Simulation summary

As on Ga's site next to a vacancy of Ga in zinc-blende GaAs (F-43m) (charge -2, spin 1/2, about Cs symmetry, nucleus: As with 3 Ga at 2.46 Å and 1 As at 2.58 Å, with the most spin) was studied in HSE06 (remark: the isotropic part lacks core polarization; in a test radical the isotropic part was over 25% off the all-electron value), where its ⁷⁵As isotropic hfcc equals 284 MHz and its ⁷⁵As anisotropic hyperfine constant b (A∥ = a + 2b) equals 60.2 MHz. tmeda adsorbed on Al-terminated Ni2Al3(10-11) (tmeda: tetramethylethylenediamine) was studied in optB88-vdW//rev-vdW-DF2 (remark: the same calculation in rev-vdW-DF2 missed its lab check), where its adsorption energy E_ads (negative = bound) equals -1.72 eV and its formation energy E_f with respect to gaseous CH4, NH3 and H2 equals 3.99 eV. C2H4 adsorbed on Ge(100)-(2×1), with one H on each dimer atom (coverage 0.78 per nm², intact) was studied in rev-vdW-DF2//r2SCAN+rVV10 (remark: not checked against measurements; at best metastable, as a reacted form is lower in r2SCAN+rVV10), where its adsorption energy (negative if bound) equals -0.15 eV. The reaction O-H* + SiH(NMe2)3 → O-SiH(NMe2)2* + HNMe2 (first ligand exchange) on hydroxylated α-Al2O3(0001) with 5.1 terminal OH and 5.1 bridging OH per nm² (1.37 nm² cell) was studied in r2SCAN+rVV10 (remark: this method missed its lab check on barriers; a lower path may exist), where its activation barrier from the adsorbed state equals 1.02 eV, its transition-state energy relative to the separated reactants equals -0.07 eV, its activation energy of the reverse reaction starting from the adsorbed products equals 1.52 eV and its overall energy barrier including desorption (largest rise from any state to a later one) equals 1.02 eV. Within r2SCAN ΔSCF on r2SCAN+rVV10 geometries, a surface O atom (bonded to 3 Zr, and to Si of the adsorbate; 1.0 Å below the adsorbate-free surface's top heavy atom) beside intact adsorbed SiH2Cl2 on hydroxylated monoclinic ZrO2(-111), with 4.5 bridging OH per nm² (coverage 0.75 per nm²) (remark: its lab check passed, but had no case like this; at best metastable, as a reacted form is lower; a bond of the surface opens) is found to have a binding energy Eb of the oxygen 1s level with respect to the vacuum level of the surface without adsorbates (calibrated to one measured line) of 535.11 eV, a ΔEB(O 1s) relative to the substrate line of 0.44 eV, an initial-state component of the O 1s binding energy shift with respect to the substrate line of 0.16 eV and a core-hole screening contribution to the O 1s BE shift relative to the substrate signal of 0.28 eV. Within LAK on r2SCAN geometries, an O atom (neighbours Ga at 1.99 Å (which has 6 O), In at 2.22 Å (4 O), In at 2.23 Å (6 O), In at 2.36 Å (4 O); 2.64 Å from the defect) at interstitial H (charge -1; as H on metal; nearest metals In at 1.8 Å, In at 2.0 Å, Ga at 2.4 Å, Ga at 3.3 Å and Ga at 3.6 Å) in amorphous In-Ga mixed oxide with a molar In-to-Ga ratio of 2:1 (remark: such values missed their lab check; a learned potential made the glass; usually not the lowest form at this charge; the sign means little, as η is near 1) is found to have a ¹⁷O C_Q of -2.64 MHz and a quadrupolar asymmetry parameter ηQ of 0.89. the elementary step *CH4 → *CH3 + *H on tetragonal-phase MoSi2(110) with mixed Mo/Si termination was studied in harmonic transition-state theory on RPBE//rev-vdW-DF2, where its log10 of the backward rate constant in site⁻¹ s⁻¹ at 300 °C and unit coverages equals 9.9 and its log10 of the reactive sticking coefficient at 300 °C equals -11.5. Y_{Hf}-Zr_{Hf} in ferroelectric orthorhombic hafnium dioxide (charge 0, spin 1/2, about C1 symmetry, nucleus: O with 3 Hf at 2.13 to 2.25 Å and 1 O at 2.35 Å, with the most spin) was studied in HSE06 (remark: the electron may be partly the host's own), where its ¹⁷O hyperfine coupling (Axx + Ayy + Azz)/3 equals -53.6 MHz, its anisotropic ¹⁷O hyperfine coupling constant b (A∥ = a + 2b) equals -92.5 MHz, its oxygen-17 quadrupole coupling constant (QCC) equals -9.22 MHz, its electric field gradient asymmetry parameter equals 0.07, its Voronoi spin population of the atom equals 0.585 electrons and its spin-up minus spin-down s occupation in the atom's PAW sphere equals 0.011 electrons. B_{C}-Mg_{C} in carbon (C) (Fd-3m) (charge 0, spin 1/2, about Cs symmetry, nucleus: C with 4 C at 1.53 to 1.55 Å, 2.33 Å from the atom with the most spin) was studied in HSE06, where its principal ¹³C hyperfine coupling constant of smallest magnitude equals 22.7 MHz, its ¹³C hyperfine tensor eigenvalue with the second-largest absolute value equals 23.1 MHz, its largest-magnitude principal value of the ¹³C hyperfine tensor equals 38.1 MHz and its core spin-polarisation contribution to the ¹³C Fermi contact term equals -4.93 MHz. Within r2SCAN+rVV10, the reaction H* + H* → H2(g) (recombinative desorption) at two bonded surface atoms (Al-H and As-H) on otherwise clean GaAs(110) surface (1.35 nm² cell) is found to have a zero-point correction to the activation barrier of -0.07 eV and a zero-point correction to ΔE_rxn, to the separated products of -0.11 eV. Within HSE06, the point defect Pt_{Si} in 4H-silicon carbide (P63mc) (4H polytype, charge 0, spin 1, on the hexagonal site of Si, about Cs symmetry, nucleus: C with 3 Si at 1.85 to 1.90 Å and 1 Pt at 2.03 Å, 2.03 Å from the atom with the most spin, mean of 2 alike) (remark: the ground state is unsure) is found to have an isotropic ¹³C hyperfine coupling constant of 3.61 MHz, a b(¹³C) (where A∥ = a + 2b) of 4.70 MHz, a Voronoi spin population of the atom of 0.136 electrons, a spin-up minus spin-down s occupation in the atom's PAW sphere of 0.003 electrons and a net p-electron spin within the atom's projector augmented-wave sphere of 0.061 electrons. an extra Rh atom in OSG (SiCOH) with a CH3:Si ratio of 1:3 (mean over cells' lowest sites) was studied in HSE06 on r2SCAN geometries (remark: not checked against measurements; the glass is a bond-switching model), where its E(2+/1+) - E_VBM equals 1.13 eV, its E(1+/0) - E_VBM equals 3.38 eV and its E(0/1-) - E_VBM equals 5.51 eV.